{"compound": "amorphous oxide of In and Ga in the atomic ratio 1:5", "system": "O atom (bonded to 3 Ga; 3.91 Å from the defect) at an O vacancy holding one H (charge +1; as H on metal; the missing O was bonded to 3 Ga; nearest metals Ga at 1.9 Å, Ga at 2.2 Å, Ga at 2.5 Å, Ga at 3.4 Å and Ga at 3.4 Å)", "method": "LAK on r²SCAN geometries", "remark": "such values missed their lab check; a learned potential made the glass; includes a lasting rearrangement of the glass", "C_Q (e²qQ/h) of ¹⁷O [MHz]": 5.70}